Simulation summary

We ran GAM on the PdAgZnIn(110) surface in F-43m (4.5 Å film) and found that its E_vac − E_F is 4.1 eV.

We ran HSEsol+SOC on the CuSn4(100) surface in P4/nbm (9.4 Å film) and found that its E_vac − E_F is 4.4 eV.

We ran WC on the (110) surface of V4W3Cr in P4/mmm (8.5 Å film) and found that its E_vac − E_F is 4.5 eV.

We ran DFT-HSE06 on the AuAgIn(001) surface in P4/nmm (8.7 Å film) (remark: doubtful) and found that its E_vac − E_F is 4.5 eV.

We ran DFT-r2SCAN on the (100) surface of NdIr2Ge2 in P4/nmm (4.2 Å film) and found that its E_vac − E_F is 4.1 eV.

When the PbMn2O6(11-20) surface in P-31m (9.8 Å film) is calculated with DFT (LDA) (remark: not the ground state), the E_vac − E_F is 6.2 eV.

When the (110) surface of Zr2TiAl in Fm-3m (7.2 Å film) is calculated with DFT-HSE06, the E_vac − E_F is 4.0 eV.

When the BaMgAu2Ga(100) surface in I-4m2 (8.9 Å film) is calculated with DFT-r2SCAN, the E_vac − E_F is 3.2 eV.

We ran HSEsol+SOC on the La3B2N4(100) surface in Immm (3.6 Å film) and found that its E_vac − E_F is 2.6 eV.

When the Mg2NiAg(110) surface in Fm-3m (6.7 Å film) is calculated with DFT-r2SCAN, the E_vac − E_F is 4.1 eV.

When the NiV2S4(010) surface in C2/m (4.8 Å film) is calculated with DFT-PBEsol, the E_vac − E_F is 5.2 eV.

We ran DFT-HSE06 on the NbAu2Ag(11-20) surface in R3m (5.8 Å film) and found that its E_vac − E_F is 4.4 eV.

When the Ca2AgCu2(010) surface in C2/c (11.1 Å film) is calculated with DFT-r2SCAN, the E_vac − E_F is 3.1 eV.

We ran HSE12s on the TiAuAl(11-20) surface in P6_3/mmc (8.8 Å film) and found that its E_vac − E_F is 4.7 eV.

We ran HSE03 on the Sc5GeTe4(100) surface in I4/m (9.1 Å film) and found that its E_vac − E_F is 3.2 eV.

We ran TM on a (10-10) film of SrAl (about 12 Å thick, with In for the outermost Al) and found that its E_vac − E_F is 2.9 eV.